Co2O6Pa (P-31m) by r²SCAN+U -> avg. Bader vol. (Co) 6.7 Å³, avg. Bader vol. (Pa) 15.6 Å³, avg. Bader vol. (O) 11.2 Å³